With DFT-r2SCAN, we obtain for Ca2RhPd3Ge4 in P-4m2 a volume-normalised absorption cross-section of a small spherical particle in water over 400–700 nm of 29 μm²/μm³ and a volume-normalised absorption cross-section of a small spherical particle in water over 700–1350 nm of 4.7 μm²/μm³.